{"compound": "Mo(110) (clean surface)", "system": "surface Mo atom (bonded to 10 Mo, and to Cl of the adsorbate; level with the adsorbate-free surface's top heavy atom; one of 6 alike) beside reacted SiHCl3 (split into SiH (on Mo) and 3 × Cl (on Mo)), coverage = 0.89/nm2", "method": "r2SCAN on r2SCAN+rVV10 geometries", "remark": "other products may be lower", "ground-state q_Bader(Mo) [e]": 0.15, "Bader charge of Mo with the core hole (hole charge included) [e]": -0.28, "full span of initial-state Mo 3d5/2 XPS shifts within the set of like atoms (highest − lowest) [eV]": 0.09}